DFT results

formula & symmetry & system & theory & remark & result \\
\hline
ZnNi$_8$Si$_2$ & Immm & - & r2SCAN & - & atomic volume 11 Å³ per atom \\
MoNb$_5$ & P4/mmm & (110) face, slab thickness = 6.9 Å & HISS & - & average DOS within approximately ±0.2 eV of the Fermi level 0.784 states/eV per atom \\
AlGa$_3$InSb$_5$ & P1 & neutral vacant antimony site (next to 2 Ga and 2 In), relative to the pure elements, supercell of 30 atoms & PET-MAD-S 1.6 (machine-learned potential) & - & defect formation enthalpy ΔH$_f$ 2.5 eV \\
KMnO4 & Pnma & (001) surface, 7.4 Å film & PBEsol & - & surface energy γ 0.1 J m-2 \\
AgRaLiAs$_2$ & I$\bar{4}$m2 & - & HSE06 & - & average DOS within approximately ±0.2 eV of the Fermi level 0.053 states/eV per atom \\
mohite (SnCu$_2$S$_3$) & - & nickel substituting for copper (site 2 of 2), substitution level 1/12 & r2SCAN & doubtful: the moment doesn't fit the electron count, so bands are partly filled on this k-mesh & net μ$_{spin}$ per cell 1.111 μB; largest local magnetic moment (spin contribution) 0.855 μB \\
Y$_6$Ge$_2$As$_3$Se & P$\bar{1}$ & - & r2SCAN & - & cell parameter a 4.073 angstrom; cell length b 8.342 angstrom; c 9.251 angstrom \\
AlGaPtSc & Cmc2$_1$ & - & MACE-MPA-0 (machine-learned potential) & without LO-TO splitting & highest-frequency Γ mode without LO–TO splitting 304 cm-1 \\